Calculated properties

| compound | space group | functional | remark | result |
|---|---|---|---|---|
| Tl2MnF8 | P-1 | r²SCAN+U | - | states at Fermi level with spin-orbit coupling 0.06 per eV per atom |
| MgIr2Si | Cmcm | r2SCAN | metallic, and in good metals electrons carry most of the heat | bulk over shear modulus 2.14; longitudinal sound speed 5.02 km/s; transverse sound speed 2.70 km/s; mean sound speed 3.01 km/s; Debye temperature 370 K; minimum lattice thermal conductivity 0.99 W/(m K) |
| LaY3Al2 | Pmc21 | r2SCAN | - | width of hyperbolic range 0.00 eV; mean interband ε2 from 800 to 2500 nm 40 |
| Tl3LaY2S6 | C2/m | r²SCAN+rVV10 | - | electrons per atom (filled shells, Tl 6s) 1.9; band centre from the valence band top (filled shells, Tl 6s) -4.47 eV; electrons per atom (filled shells, Tl 6p) 0.9; electrons per atom (filled shells, La 5d) 1.7; electrons per atom (filled shells, La 4f) 0.2; band centre from the valence band top (filled shells, La 4f) -1.80 eV |
| DyRh2Ge2 | I4/mmm | r2SCAN | - | interband ε2 (3 eV) 9.6; interband ε2 (5 eV) 8.2 |
| Ca2Au4ZnSn3 | P-4m2 | r2SCAN | - | reflectance (450 nm) 51 %; reflectance (550 nm) 58 %; reflectance (633 nm) 56 %; reflectance (650 nm) 55 % |
| Ag5CuF8 | I-4 | r²SCAN+U | - | formation energy -1.36 eV per atom |
| SrAgSi3 | I4mm | r2SCAN | - | states at the Fermi level 0.23 per eV per atom |
| CsHgNiF6 | Imma | HSE06 | - | calculated least direct gap 3.33 eV; calculated band gap with spin-orbit coupling 3.32 eV |
| Pt5Ga2 | Pnma | r2SCAN | - | volume 15.0 Å³ per atom |
| RbKPuO4 | Cmcm | r²SCAN+U | - | volume 18.1 Å³ per atom |
| scheelite-type potassium pertechnetate | - | r2SCAN | - | electron mass (in the ab plane) 2.9 m_e; electron mass (along c) 6.1 m_e |